Compound & Space group & Case & Functional & Remark & Energy ΔE above the bulk crystalline phase (T = 0 K) [eV per atom] & Energy relative to bulk, normalised to the nominal surface area (T = 0 K) [J/m2] \\
\hline
PdSi & Pnma & free-standing 0.97 nm diameter [100] nanowire, 28 atoms per repeat, as Pd14Si14 & DFT-r2SCAN & not checked against measurements; partly reconstructed from the ideal cut & 0.504 & 1.33 \\